[HISS] amorphous In-Nb oxide (In:Nb = 5:1) (remark: a learned potential made the glass; not checked against measurements; larger cells give narrower gaps): calculated Eg with tail states = 3.61 eV
[HSE] amorphous Sn–Zn mixed oxide, Sn:Zn = 2:1 in at.% (remark: a learned potential made the glass; not checked against measurements; this method's gaps are too narrow, to judge by measurements on In-Ga-Zn oxides; larger cells give narrower gaps): calculated Eg with tail states = 2.21 eV